Computed values

formula, space group, theory, calculated lowest direct band-gap energy E_dir [eV]
orthorhombic SrCaAsCl, "Pmmm, No. 47", PBE0, 1.396